Simulation summary

r2SCAN predicts that trigonal CaPtRhO6 (P-31c) has a Bader partial charge averaged over Ca sites of 1.67 e, a Bader partial charge averaged over Pt sites of 1.82 e, a Bader partial charge averaged over Rh sites of 1.85 e and a Bader partial charge averaged over O sites of -0.89 e.

r2SCAN gives monoclinic Y4NiPt3 (Pm) a DOS(E_F) of 0.61 per eV per atom.